| crystal | space group | theory | result |
|---|---|---|---|
| Li5Pd6Ge | Cmmm | r²SCAN | mean Bader effective charge QB of Li 0.84 e; mean Bader effective charge QB of Pd -0.76 e; mean Bader effective charge QB of Ge 0.36 e |
| MgAg4Sn | Cmmm, no. 65 | r²SCAN | mean Bader effective charge QB of Mg 1.58 e; mean Bader effective charge QB of Ag -0.32 e; mean Bader effective charge QB of Sn -0.31 e |
| La3Ag4Sn2Ge2 | Immm, no. 71 | r²SCAN | mean Bader effective charge QB of La 1.51 e; mean Bader effective charge QB of Ag -0.45 e; mean Bader effective charge QB of Sn -0.41 e; mean Bader effective charge QB of Ge -0.96 e |
| Ba4RhSbO8 | Cmmm | r²SCAN | mean Bader effective charge QB of Ba 1.55 e; mean Bader effective charge QB of Rh 1.35 e; mean Bader effective charge QB of Sb 3.02 e; mean Bader effective charge QB of O -1.32 e |
| La2MgRu | Cmcm, no. 63 | r²SCAN+rVV10 | mean Bader effective charge QB of La 0.99 e; mean Bader effective charge QB of Mg 0.14 e; mean Bader effective charge QB of Ru -2.13 e |
| Y3Ir2Ga9 | Immm, no. 71 | r²SCAN | mean Bader effective charge QB of Y 1.63 e; mean Bader effective charge QB of Ir -1.35 e; mean Bader effective charge QB of Ga -0.24 e |
| SrPdGa2Ge | Cmcm, no. 63 | r²SCAN | mean Bader effective charge QB of Sr 1.39 e; mean Bader effective charge QB of Pd -0.89 e; mean Bader effective charge QB of Ga 0.11 e; mean Bader effective charge QB of Ge -0.73 e |
| PdPt9Sn2 | P4/mmm, no. 123 | r²SCAN | mean Bader effective charge QB of Pd 0.16 e; mean Bader effective charge QB of Pt -0.30 e; mean Bader effective charge QB of Sn 1.27 e |
| Cs2SrPbF6 | Fm-3m | r²SCAN | mean Bader effective charge QB of Cs 0.92 e; mean Bader effective charge QB of Sr 1.69 e; mean Bader effective charge QB of Pb 1.58 e; mean Bader effective charge QB of F -0.85 e |
| ordered Ba0.5Ca1.5Ag | C2/m, no. 12 | r²SCAN | mean Bader effective charge QB of Ba 1.05 e; mean Bader effective charge QB of Ca 1.02 e; mean Bader effective charge QB of Ag -2.05 e |
| LiB5O7(OH)2 | P21/c | r²SCAN | mean Bader effective charge QB of Li 0.91 e; mean Bader effective charge QB of H 0.65 e; mean Bader effective charge QB of B 2.43 e; mean Bader effective charge QB of O -1.60 e |
| La3PtSi3 | Imm2, no. 44 | r²SCAN | mean Bader effective charge QB of La 1.39 e; mean Bader effective charge QB of Pt -1.72 e; mean Bader effective charge QB of Si -0.82 e |
| SrGeS2 | Pm, no. 6 | r²SCAN | mean Bader effective charge QB of Sr 1.53 e; mean Bader effective charge QB of Ge 0.74 e; mean Bader effective charge QB of S -1.13 e |
| Ag2CuRhO4 | P2/m, no. 10 | r²SCAN+U | mean Bader effective charge QB of Ag 0.54 e; mean Bader effective charge QB of Cu 1.22 e; mean Bader effective charge QB of Rh 1.61 e; mean Bader effective charge QB of O -0.98 e |
| La4Ga2C | I4/mmm, no. 139 | r²SCAN | mean Bader effective charge QB of La 1.34 e; mean Bader effective charge QB of Ga -1.69 e; mean Bader effective charge QB of C -1.98 e |
| Mg2NiPd | P4/mmm | r²SCAN | mean Bader effective charge QB of Mg 1.57 e; mean Bader effective charge QB of Ni -1.55 e; mean Bader effective charge QB of Pd -1.60 e |
| HfNi15Zn4 | P4/mmm, no. 123 | r²SCAN | mean Bader effective charge QB of Hf 1.58 e; mean Bader effective charge QB of Ni -0.19 e; mean Bader effective charge QB of Zn 0.31 e |
| C10H8N4O3S | P2_1, no. 4 | r²SCAN+rVV10 | mean Bader effective charge QB of C 0.41 e; mean Bader effective charge QB of H 0.17 e; mean Bader effective charge QB of O -1.33 e; mean Bader effective charge QB of N -1.04 e; mean Bader effective charge QB of S 2.68 e |
| RbAu2PS4 | I222 | r²SCAN+rVV10 | mean Bader effective charge QB of Rb 0.85 e; mean Bader effective charge QB of Au 0.13 e; mean Bader effective charge QB of P 1.34 e; mean Bader effective charge QB of S -0.61 e |
| Na3GdBr3Cl3 | R3, no. 146 | r²SCAN+rVV10 | mean Bader effective charge QB of Na 0.88 e; mean Bader effective charge QB of Gd 2.07 e; mean Bader effective charge QB of Br -0.77 e; mean Bader effective charge QB of Cl -0.80 e |
| MoPd5Au2 | I4/mmm, no. 139 | r²SCAN | mean Bader effective charge QB of Mo 1.08 e; mean Bader effective charge QB of Pd -0.16 e; mean Bader effective charge QB of Au -0.14 e |
| Li4TiSe4 | I-42m, no. 121 | r²SCAN | mean Bader effective charge QB of Li 0.89 e; mean Bader effective charge QB of Ti 1.66 e; mean Bader effective charge QB of Se -1.30 e |
| C15H19ClN2Pd | P-1, no. 2 | r²SCAN+rVV10 | mean Bader effective charge QB of N -1.19 e; mean Bader effective charge QB of H 0.07 e; mean Bader effective charge QB of Pd 0.56 e; mean Bader effective charge QB of C 0.08 e; mean Bader effective charge QB of Cl -0.61 e |
| Ba2Bi4Sb | I4/mmm, no. 139 | r²SCAN+rVV10 | mean Bader effective charge QB of Ba 1.22 e; mean Bader effective charge QB of Bi -0.46 e; mean Bader effective charge QB of Sb -0.60 e |